## C14 Mg2Y (P63/mmc)
PBEsol results
electronic DOS in a window of about ±0.4 eV centered on the Fermi energy: 1.114 states/eV per atom

## TiN
PBEsol results
remark: doubtful: the k-mesh, or the interpolation on it, may be too coarse
electronic DOS in a window of about ±0.4 eV centered on the Fermi energy: 0.412 states/eV per atom